## thermal ALD of W on W(110) from WOCl4, then NH3, doses: 10 Pa for 2 s then 100 Pa for 10 s, with 5 s purges
a mean-field microkinetic model on RPBE//rev-vdW-DF2 (worse than guessing on published processes) results
remark: this model missed its lab check; saturation is unsure, as dense layers rebuild the surface; no growth of W; that may be false, as this functional puts deposition too far uphill
net areal density of W atoms added per cycle at 100 °C: 0.00 atoms/nm²
net areal density of W atoms added per cycle at 200 °C: 0.00 atoms/nm²
net areal density of W atoms added per cycle at 300 °C: 0.00 atoms/nm²